* MgZnSe2 [Cm, monoclinic], -1.6% (100) biaxial strain: LAK hole mass (harmonic mean over directions) 0.508 m_e
* BaSrHfZrO6 [P2/m, monoclinic], at p = 2 GPa: RPBE (remark: doubtful) hole mass (harmonic mean over directions) 1.408 m_e